Calculated properties

lanthanum nitride (space group P6₃/mmc) (lattice fixed to that of YN) was studied in TASK, where its mean density of states in a window of roughly ±0.2 eV centred on EF equals 0.104 states/eV per atom.
Within OFR2, BaSrO₈ (space group C2) is found to have a mean density of states in a window of roughly ±0.4 eV centred on EF of 1.030 states/eV per atom.
ZrMoIr6 (space group P4/mmm) was studied in LDA (remark: doubtful: it includes the strain energy of another functional's geometry), where its E_f equals -0.53 eV atom⁻¹.
IrIn₆ (space group P4/mmm) (-3% biaxial strain parallel to (001), zero out-of-plane strain) was studied in HSE06, where its calculated energy gap equals 0.00 eV.